First-principles data

Task: estimate the r2SCAN result for ruthenium (11-20) surface (hcp) with one sulfur adatom in each surface cell (80 Å² surface cell).
Answer: mean Ru–S bond distance across the interface between added atoms and substrate 2.49 Å